Simulation summary

Formula  Symmetry  Case  Functional  Remark  Result
Mg2ScAl  I4/mmm, No. 139  -  v2-sregTM  -  density of states within about 0.2 eV of the Fermi level 0.597 states/eV per atom
AuSb  P2_1/m, No. 11  -  HSE  -  density of states within about 0.2 eV of the Fermi level 0.371 states/eV per atom; mean Fermi velocity 11.52 10⁵ m/s
Ti3Al7  C2/m  -  optB88-vdW  -  density of states within about 0.2 eV of the Fermi level 0.475 states/eV per atom
W2VS3Se3  Cm, No. 8  +3% (100) biaxial strain, out-of-plane dimension fixed  mBEEF  -  density of states within about 0.2 eV of the Fermi level 0.343 states/eV per atom
Mg4Pt2PdAu  R-3m, No. 166  -  r²SCAN+rVV10+SOC  -  density of states within about 0.2 eV of the Fermi level 0.327 states/eV per atom
AgZnTe2  I-42d, No. 122  +3% [110] uniaxial strain, lateral dimensions fixed  HSE  -  density of states within about 0.2 eV of the Fermi level 0.591 states/eV per atom
SrAuAs  P-6m2  +2.4% biaxial strain in the (0001) plane, other dimensions held  r²SCAN+SOC  -  density of states within about 0.2 eV of the Fermi level 0.149 states/eV per atom
Mn2Ta2CSi2  I4/mmm, No. 139  -  PBEsol+SOC  -  density of states within about 0.2 eV of the Fermi level 0.697 states/eV per atom; largest spin moment on one atom 0.622 μB; largest orbital moment on one atom, in size 0.003 μB
U2Ni2In  P4/mbm, No. 127  -  r²SCAN  -  density of states within about 0.2 eV of the Fermi level 1.210 states/eV per atom; spin polarisation near the Fermi level 43.63 %; largest spin moment on one atom 1.956 μB
ordered ScTe0.5Se0.5  P4/mmm, No. 123  -  HSE12  -  density of states within about 0.2 eV of the Fermi level 0.438 states/eV per atom; mean Fermi velocity 8.323 10⁵ m/s
ScPt5In2  I4/mmm  -0.75% biaxial strain in the (001) plane  r²SCAN-L  -  density of states within about 0.2 eV of the Fermi level 0.281 states/eV per atom
ε-TaN  P-62m, No. 189  +3% [1-100] uniaxial strain, lateral dimensions fixed  LDA  doubtful: the average over energy may be far from the value at the Fermi level itself, and can even change the other way  density of states within about 0.2 eV of the Fermi level 0.112 states/eV per atom
LaCuAl  P-6m2, No. 187  -  HSE  -  density of states within about 0.2 eV of the Fermi level 0.705 states/eV per atom; mean Fermi velocity 3.466 10⁵ m/s
Pt  R-3m, No. 166  -  HSE03+SOC  -  density of states within about 0.2 eV of the Fermi level 1.286 states/eV per atom; mean Fermi velocity 4.359 10⁵ m/s
Mn3Pt7  C2/m, No. 12  -3% strain applied along the [010] axis  r²SCAN  -  density of states within about 0.2 eV of the Fermi level 0.701 states/eV per atom; spin polarisation near the Fermi level 12.53 %; largest spin moment on one atom 4.088 μB; energy relative to the unstrained cell 6.085 meV/atom; uniaxial stress, positive in tension -4.023 GPa
FeMnPt4Ni4  P4mm, No. 99  -  GGA-PBEsol  not the ground state  density of states within about 0.2 eV of the Fermi level 1.366 states/eV per atom; spin polarisation near the Fermi level -20.87 %; largest spin moment on one atom 2.801 μB
Y4LuP5  I4/m  -  OFR2  -  density of states within about 0.2 eV of the Fermi level 0.098 states/eV per atom
Ga3BN2P2  P3m1, No. 156  lattice fixed to that of Al3BN2P2  HSE  -  density of states within about 0.2 eV of the Fermi level 0.028 states/eV per atom
AgTeS2  Pmn21  +2% biaxial strain in the (010) plane, other dimensions held  SCAN+rVV10  doubtful: the average over energy may be far from the value at the Fermi level itself, and can even change the other way  density of states within about 0.2 eV of the Fermi level 0.173 states/eV per atom
rock-salt CdTe  Fm-3m  +1.6% uniaxial strain along [001]  rMS-RPBEl  -  density of states within about 0.2 eV of the Fermi level 0.458 states/eV per atom; mean Fermi velocity 5.486 10⁵ m/s; energy relative to the unstrained cell 1.111 meV/atom; uniaxial stress, positive in tension 0.920 GPa
SnMoS2Se2  Pm  at 2 GPa  LDA  -  density of states within about 0.2 eV of the Fermi level 0.370 states/eV per atom
B11 TiAu  P4/nmm  -  GGA-PBEsol  -  density of states within about 0.2 eV of the Fermi level 0.523 states/eV per atom; mean Fermi velocity 4.242 10⁵ m/s
Fr3RbK2Bi2  P3m1, No. 156  lattice fixed to that of Cs3RbK2Bi2  GGA-PBEsol  -  density of states within about 0.2 eV of the Fermi level 0.671 states/eV per atom
La2CoCuGe2  P-6m2  -  GGA-PBEsol  -  density of states within about 0.2 eV of the Fermi level 0.919 states/eV per atom